Simulation summary

* trigonal PbSe in #156: HSE theoretical min. direct gap 1.726 eV [experiment: PbSe (rocksalt, Fm-3m): smallest direct gap = 0.29 eV (300 K)]
* rhombohedral Ge4SF6 in #146, 4.5 GPa: N12-SX theoretical min. direct gap 4.019 eV